Computed values

cubic LaN(100)/hexagonal LaSeF(101̄0) junction
functional: r2SCAN+rVV10
work of separation: 0.49 J m⁻²
shortest interfacial contact distance: 2.40 angstrom
interface dipole (ID): -0.45 eV

TaGe₂ contact to 4H-SiC(0001)
functional: DFT (r2SCAN)
interfacial energy: 2.27 J m⁻²

film of orthorhombic Bi₂SiO₅(110) on orthorhombic La₂TiO₅(001)
functional: r2SCAN+rVV10 with HSE06 band edges
valence band lineup (Bi₂SiO₅ measured from La₂TiO₅): 0.74 eV

orthorhombic PtSi(101)/orthorhombic PtO₂(010) junction
functional: r2SCAN+rVV10
shortest interfacial contact distance: 1.64 angstrom
interface dipole (ID): -2.21 eV

film of orthorhombic Ca₂Ge(011) on cubic AlSb(110)
functional: r2SCAN+rVV10 with HSE06 band edges
valence band lineup (Ca₂Ge measured from AlSb): 0.32 eV
conduction band lineup (Ca₂Ge measured from AlSb): -0.54 eV

interface between a-Zr₀.₈Sc₀.₂O₁.₉ and 4H-SiC
functional: r2SCAN with hybrid band edges
remark: a learned potential made the glass; this method failed a lab check: barrier for electrons
conduction band lineup (Zr₀.₈Sc₀.₂O₁.₉ measured from 4H-SiC): 0.455 eV

GaAs0.5Sb0.5/In0.5625Al0.4375As on GaAs0.5Sb0.5(001)
functional: HSE06 + SOC
conduction band lineup (In₀.₅₆₂₅Al₀.₄₃₇₅As measured from GaAs₀.₅Sb₀.₅): -0.069 eV
valence band lineup (GaAs₀.₅Sb₀.₅ measured from In₀.₅₆₂₅Al₀.₄₃₇₅As): 0.611 eV
calculated band gap Eg of GaAs₀.₅Sb₀.₅: 0.754 eV
calculated band gap Eg of In₀.₅₆₂₅Al₀.₄₃₇₅As: 1.295 eV

ScAl₃ contact to N-terminated diamond(110)
functional: r2SCAN with HSE06 band edges
remark: this method failed its lab check
n-type barrier height: 2.00 eV
p-type barrier height: 3.30 eV